Computed values

compound	functional	shortest interatomic distance across the interface [Å]	interfacial dipole [eV]
I4/mcm Ta2Ni(211) grown on Cm AlGa3N4(010) [wurtzite (11-20)]	r2SCAN+rVV10	1.89	0.388